Computed values

r2SCAN predicts that beta-Nb3Br8 (remark: the highest polar mode's) has a transverse optical phonon frequency at the Γ point of 298 1/cm.
As measured, AgF (Fm-3m) has a zone-centre TO phonon of 5.1 THz (NaCl structure). PBE+D3 predicts that rock-salt AgF has a transverse optical phonon frequency at the Γ point of 181 1/cm.
B3LYP gives pyrochlore Y2Ti2O7 (Fd-3m) (remark: the highest polar mode's) a transverse optical phonon frequency at the Γ point of 543 1/cm.
B3LYP predicts that orthorhombic SrBi2Nb2O9 (Cmc21) (remark: the highest polar mode's) has a transverse optical phonon frequency at the Γ point of 874 1/cm.
revPBE+D3 gives ZnWO4 (P2/c) (remark: the highest polar mode's) a transverse optical phonon frequency at the Γ point of 835 1/cm.
In the lab, CdF2 (Fm-3m) shows a zone-centre TO phonon of 202 cm⁻¹ (fluorite, single crystal, 295 K). revTPSS gives fluorite CdF2 a transverse optical phonon frequency at the Γ point of 216 1/cm.
HSE06+D3 gives rhombohedral Ba3V2O8 (R-3m) (remark: the highest polar mode's) a transverse optical phonon frequency at the Γ point of 911 1/cm.
In the lab, Si (Fd-3m) shows a zone-centre TO phonon of 520 cm⁻¹ (diamond, degenerate with LO, Raman) and a zone-centre LO phonon of 15.53 THz (degenerate LO and TO at zone centre). LDA predicts that diamond cubic Si (Fd-3m) has a transverse optical phonon frequency at the Γ point of 514 1/cm and a νLO(Γ) of 514 1/cm.
revPBE+D3 predicts that calcite-type FeBO3 (remark: D3 may have made this false; the highest polar mode's) has a transverse optical phonon frequency at the Γ point of 1159 1/cm.
In experiments on GaAs (F-43m), the zone-centre TO phonon is 269 cm⁻¹ (300 K, Raman). LAK gives zinc-blende GaAs a transverse optical phonon frequency at the Γ point of 263 1/cm.
PBEsol+U, on the crystal relaxed again in that predicts that 3R-CuCrO2 (remark: the highest polar mode's) has a transverse optical phonon frequency at the Γ point of 698 1/cm.
As measured, PbS (Fm-3m) has a zone-centre TO phonon of 67 cm⁻¹ (NaCl type, 77 K). rev-vdW-DF2 gives galena (PbS) (Fm-3m) a transverse optical phonon frequency at the Γ point of 66.5 1/cm.
BLYP predicts that MgAl2O4 spinel (Fd-3m) (remark: the highest polar mode's) has a transverse optical phonon frequency at the Γ point of 629 1/cm.
Measurements on AlN (F-43m) find a zone-centre TO phonon of 655 cm⁻¹ (zincblende). BEEF-vdW predicts that AlN (F-43m) has a transverse optical phonon frequency at the Γ point of 639 1/cm.
HSE06+D3 predicts that TmPO4 (I41/amd) (remark: the highest polar mode's) has a transverse optical phonon frequency at the Γ point of 1099 1/cm.
r2SCANh predicts that 1T-ZrS2 (remark: the highest polar mode's) has a transverse optical phonon frequency at the Γ point of 334 1/cm.
PBE0 predicts that α-KHF2 (I4/mcm) (remark: the highest polar mode's) has a transverse optical phonon frequency at the Γ point of 1368 1/cm.
HSE06+D3 predicts that RuO2 (P42/mnm) (remark: the highest polar mode's) has a transverse optical phonon frequency at the Γ point of 660 1/cm.
Experiment gives MnO (Fm-3m) a zone-centre TO phonon of 262 cm⁻¹ (main resonance of two-oscillator fit, IR reflectivity oscillator fit). B3LYP predicts that rock-salt MnO (Fm-3m) has a transverse optical phonon frequency at the Γ point of 220 1/cm.
r2SCAN0 gives orthorhombic PdSe2 (remark: the highest polar mode's) a transverse optical phonon frequency at the Γ point of 268 1/cm.
r2SCAN+rVV10 predicts that brucite (Mg(OH)2) (remark: the highest polar mode's) has a transverse optical phonon frequency at the Γ point of 3795 1/cm.
Measurements on LiCl (Fm-3m) find a zone-centre TO phonon of 191 cm⁻¹ (infrared reflectivity oscillator fit). AM05 predicts that B1 LiCl has a transverse optical phonon frequency at the Γ point of 182 1/cm.
LAK predicts that cubic perovskite KMgF3 (remark: the highest polar mode's) has a transverse optical phonon frequency at the Γ point of 492 1/cm.
revPBE+D3 predicts that ZnCr2O4 (Fd-3m) (remark: the highest polar mode's) has a transverse optical phonon frequency at the Γ point of 594 1/cm.